Zr(NEtMe)4 adsorbed on hydroxylated bixbyite In2O3(111), with 3.4 bridging OH per nm², undissociated, 0.56 molecules/nm²
functional: r2SCAN+rVV10
remark: at best metastable, as a reacted form is lower in r2SCAN+rVV10; a bond of the surface opens
d_min(N_ads-In_surf): 2.42 Å
d_min(Zr_ads-O_surf): 2.17 Å
smallest H-acceptor separation among surface-donated O-H···N hydrogen bonds: 1.67 Å
largest-magnitude change in Zr-N bond length on adsorption (signed): 0.298 Å
largest-magnitude change in C-N bond length on adsorption (signed): 0.030 Å
largest-magnitude change in C-H bond length on adsorption (signed): -0.015 Å